DFT results

| Crystal | Symmetry | System | Theory | Remark | Result |
|---|---|---|---|---|---|
| HfSiO4 | I41/amd | W on Si's site | DD-RSH-CAM | - | zero-phonon energy for electron capture at a centre of charge +2 4.85 eV; relaxation energy E_rel (electron capture, initial charge +2) 1.41 eV; average phonon energy for electron capture in charge state +2 98 meV; S (Huang–Rhys, lower bound) for e⁻ capture at q = +2 14.3; classical nonradiative multiphonon (NMP) barrier for electron capture in charge state +2 2.11 eV; emission maximum assuming radiative electron capture by a center of charge +2 3.44 eV |
| HP-clinoenstatite MgSiO3 | - | O-site vacancy, Wyckoff site 8f, x = 0.12, y = 0.27, z = 0.13 | r2SCAN with HSE06 band edges | further charges may be stable | zero-phonon energy for electron capture at a centre of charge +2 3.68 eV; relaxation energy E_rel (electron capture, initial charge +2) 3.16 eV; average phonon energy for electron capture in charge state +2 21 meV; S (Huang–Rhys, lower bound) for e⁻ capture at q = +2 154.1; classical nonradiative multiphonon (NMP) barrier for electron capture in charge state +2 0.02 eV |
| GeSi3O8 | P3_221 | vanadium-for-Ge substitution | r2SCAN with HSE06 band edges | - | zero-phonon energy for electron capture at a centre of charge +1 3.59 eV; relaxation energy E_rel (electron capture, initial charge +1) 1.06 eV; average phonon energy for electron capture in charge state +1 120 meV; S (Huang–Rhys, lower bound) for e⁻ capture at q = +1 8.9; classical nonradiative multiphonon (NMP) barrier for electron capture in charge state +1 1.51 eV; emission maximum assuming radiative electron capture by a center of charge +1 2.53 eV |
| Li2HfO3 | C2/c | native Li interstitial | r2SCAN with HSE06 band edges | further charges may be stable | ZPL energy for hole capture by the 0 charge state 5.48 eV; lattice relaxation energy for hole capture by the 0 charge state 1.36 eV; average phonon energy ⟨ħω⟩ for hole trapping at a defect of charge 0 63 meV; HR factor S, lower limit (h⁺ capture, charge state 0) 21.6; classical barrier for nonradiative hole capture in charge state 0 3.13 eV; luminescence peak if a centre of charge 0 captures a hole radiatively 4.12 eV |
| double perovskite Sr2CaMoO6 | - | Li-for-Sr substitution | r2SCAN with HSE06 band edges | - | zero-phonon energy for electron capture at a centre of charge 0 2.49 eV; relaxation energy E_rel (electron capture, initial charge 0) 1.42 eV; average phonon energy for electron capture in charge state 0 53 meV; S (Huang–Rhys, lower bound) for e⁻ capture at q = 0 26.6; classical nonradiative multiphonon (NMP) barrier for electron capture in charge state 0 0.20 eV; emission maximum assuming radiative electron capture by a center of charge 0 1.08 eV |
| BaLu2O4 | Pnma | interstitial Lu | DFT-HSE06 | - | ZPL energy for hole capture by the +2 charge state 4.37 eV; lattice relaxation energy for hole capture by the +2 charge state 0.46 eV; average phonon energy ⟨ħω⟩ for hole trapping at a defect of charge +2 53 meV; HR factor S, lower limit (h⁺ capture, charge state +2) 8.7; classical barrier for nonradiative hole capture in charge state +2 8.24 eV; luminescence peak if a centre of charge +2 captures a hole radiatively 3.91 eV |
| TlCd(NO2)3 | R3 | Cd-site vacancy | r2SCAN with HSE06 band edges | further charges may be stable | zero-phonon energy for electron capture at a centre of charge -1 1.84 eV; relaxation energy E_rel (electron capture, initial charge -1) 1.32 eV; average phonon energy for electron capture in charge state -1 96 meV; classical nonradiative multiphonon (NMP) barrier for electron capture in charge state -1 0.05 eV |
| MgCd4Se5 | I-4 | vanadium-for-Mg substitution | r2SCAN+rVV10 with HSE06 band edges | - | ZPL energy for hole capture by the 0 charge state 1.63 eV; lattice relaxation energy for hole capture by the 0 charge state 0.33 eV; average phonon energy ⟨ħω⟩ for hole trapping at a defect of charge 0 21 meV; HR factor S, lower limit (h⁺ capture, charge state 0) 15.4; classical barrier for nonradiative hole capture in charge state 0 1.32 eV; luminescence peak if a centre of charge 0 captures a hole radiatively 1.31 eV |
| alpha-AlF3 | R-3c | O on F's site | r2SCAN with HSE06 band edges | - | zero-phonon energy for electron capture at a centre of charge 0 5.28 eV; relaxation energy E_rel (electron capture, initial charge 0) 1.86 eV; average phonon energy for electron capture in charge state 0 73 meV; S (Huang–Rhys, lower bound) for e⁻ capture at q = 0 25.6; classical nonradiative multiphonon (NMP) barrier for electron capture in charge state 0 1.57 eV; emission maximum assuming radiative electron capture by a center of charge 0 3.42 eV |
| titanite-type CaAlSiO4F | - | O-site vacancy, Wyckoff site 8f, x = 0.2, y = 0.43, z = 0.91 | r2SCAN with HSE06 band edges | further charges may be stable | zero-phonon energy for electron capture at a centre of charge +1 3.71 eV; relaxation energy E_rel (electron capture, initial charge +1) 1.67 eV; average phonon energy for electron capture in charge state +1 70 meV; S (Huang–Rhys, lower bound) for e⁻ capture at q = +1 23.9; classical nonradiative multiphonon (NMP) barrier for electron capture in charge state +1 0.62 eV; emission maximum assuming radiative electron capture by a center of charge +1 2.04 eV |
| Cu6SnWS8 | F-43m | interstitial H atom | r2SCAN with HSE06 band edges | - | ZPL energy for hole capture by the -1 charge state 0.98 eV; lattice relaxation energy for hole capture by the -1 charge state 0.13 eV; average phonon energy ⟨ħω⟩ for hole trapping at a defect of charge -1 13 meV; HR factor S, lower limit (h⁺ capture, charge state -1) 10.1; classical barrier for nonradiative hole capture in charge state -1 1.37 eV; luminescence peak if a centre of charge -1 captures a hole radiatively 0.85 eV |
| monoclinic ZrO2 | P2_1/c | Cu-for-Zr substitution | r2SCAN with HSE06 band edges | - | zero-phonon energy for electron capture at a centre of charge -1 3.31 eV; relaxation energy E_rel (electron capture, initial charge -1) 0.96 eV; average phonon energy for electron capture in charge state -1 51 meV; classical nonradiative multiphonon (NMP) barrier for electron capture in charge state -1 1.44 eV; emission maximum assuming radiative electron capture by a center of charge -1 2.35 eV; full width at half maximum of the emission band at room temperature for electron capture at charge -1 0.60 eV |